{"compound": "Ni2In3", "space_group": "P-3m1", "system": "Sc substituting for Ni, 16.7% Sc", "method": "HISS", "average DOS within approximately ±0.4 eV of the Fermi level [states/eV per atom]": 0.283}
{"compound": "La2TaIr3Si4", "space_group": "P-4m2", "method": "r2SCAN+SOC", "average DOS within approximately ±0.4 eV of the Fermi level [states/eV per atom]": 0.530}
{"compound": "HfRhAs", "space_group": "Pnma", "system": "neutral B interstitial, 24-atom cell", "method": "AM05", "average DOS within approximately ±0.4 eV of the Fermi level [states/eV per atom]": 0.382}
{"compound": "ordered Ge2.5Si2.5C", "space_group": "P1", "system": "neutral Li_i center, cell size N_atoms = 48", "method": "SOGGA", "average DOS within approximately ±0.4 eV of the Fermi level [states/eV per atom]": 0.147}
{"compound": "Zr3Ge", "space_group": "P1", "system": "neutral Zr_i center, cell size N_atoms = 32", "method": "AM05", "average DOS within approximately ±0.4 eV of the Fermi level [states/eV per atom]": 0.935}
{"compound": "TiAuIn2", "space_group": "P4/mmm", "method": "DFT-LDA", "average DOS within approximately ±0.4 eV of the Fermi level [states/eV per atom]": 0.567}
{"compound": "Pt2Cu5Zn", "space_group": "Pbam", "system": "neutral Zn_Pt center, cell size N_atoms = 32", "method": "DFT (PBEsol)", "average DOS within approximately ±0.4 eV of the Fermi level [states/eV per atom]": 0.250}
{"compound": "In5GaTe4Se2", "space_group": "P3m1", "system": "Si_In center (site 4 of 5), 1/15 substitution", "method": "r2SCAN meta-GGA", "average DOS within approximately ±0.4 eV of the Fermi level [states/eV per atom]": 0.374}
{"compound": "SrRh4P3", "space_group": "P4/mmm", "method": "vdW-DF3-opt1", "average DOS within approximately ±0.4 eV of the Fermi level [states/eV per atom]": 0.387}
{"compound": "AuSn5Sb4", "space_group": "I4/mmm", "system": "neutral Sn_i center, cell size N_atoms = 30", "method": "BEEF-vdW", "average DOS within approximately ±0.4 eV of the Fermi level [states/eV per atom]": 0.489}
{"compound": "La3Fe5O12", "space_group": "Ia-3d", "method": "DFT (PBEsol)", "average DOS within approximately ±0.4 eV of the Fermi level [states/eV per atom]": 0.428, "spin polarisation of the electronic states near the Fermi level [%]": -90.53, "maximum spin magnetic moment on a single atom [μ_B]": 3.351}
{"compound": "rock-salt YSe", "space_group": "Fm-3m", "method": "DFT-LDA", "average DOS within approximately ±0.4 eV of the Fermi level [states/eV per atom]": 0.519}
{"compound": "Ca3Ni7Si2", "space_group": "R-3m", "method": "LAK", "average DOS within approximately ±0.4 eV of the Fermi level [states/eV per atom]": 0.521}
{"compound": "Fe3Pt2Pd2Ni3", "space_group": "P4mm", "system": "Co_Ni center (next to 4 Fe, 4 Ni and 4 Pt), x_Co = 6.67%", "method": "r2SCAN meta-GGA", "average DOS within approximately ±0.4 eV of the Fermi level [states/eV per atom]": 0.799, "spin polarisation of the electronic states near the Fermi level [%]": -57.95, "net spin magnetization integrated over the cell [μ_B]": 65.66, "maximum spin magnetic moment on a single atom [μ_B]": 3.189}
{"compound": "Ca2Ag4ZnAl3", "space_group": "P-4m2", "system": "neutral O interstitial, 30-atom cell", "method": "r2SCAN meta-GGA", "average DOS within approximately ±0.4 eV of the Fermi level [states/eV per atom]": 0.416}
{"compound": "CrPd5Te", "space_group": "P4/mmm", "system": "P_Te center, 1/4 substitution", "method": "MGGAC", "remark": "not the ground state", "average DOS within approximately ±0.4 eV of the Fermi level [states/eV per atom]": 0.649, "spin polarisation of the electronic states near the Fermi level [%]": 56.80, "net spin magnetization integrated over the cell [μ_B]": 15.63, "maximum spin magnetic moment on a single atom [μ_B]": 3.711}